Within r2SCAN+rVV10, the etch step (*O)2SiF2 + SF4(g) → (*O)SiF3 + *OSF3 (SF4 breaking the Si-O back bond) on low-quartz SiO2 (0001) surface covered with geminal silanols at 9.7 OH groups per nm² (1.44 nm² cell) is found to have a highest occupied level of the slab relative to the vacuum level before reaction of -8.17 eV, a LUMO level of the slab before the etch step (E_vac = 0) of -1.95 eV and a μ⊥(products adsorbed) − μ⊥(initial surface) per cell, positive toward the vacuum of -0.04 e Å.